* nickeline (NiAs), neutral As-on-Ni antisite defect (As(Ni)), periodic cell with 32 atoms: LAK mean density of states in a window of roughly ±0.4 eV centred on EF 0.474 states/eV per atom
* TiPt2Se6 (P-3m1, no. 164), neutral Pt-on-Ti antisite defect (Pt(Ti)), periodic cell with 36 atoms: PBE+D3(BJ) mean density of states in a window of roughly ±0.4 eV centred on EF 0.275 states/eV per atom
* ScTaC2 (R-3m, no. 166): BLYP mean density of states in a window of roughly ±0.4 eV centred on EF 0.154 states/eV per atom
* Hf3P2 (Pnma, no. 62), neutral Hf vacancy (V(Hf)) (site 1 of 3), periodic cell with 40 atoms: r2SCAN mean density of states in a window of roughly ±0.4 eV centred on EF 0.423 states/eV per atom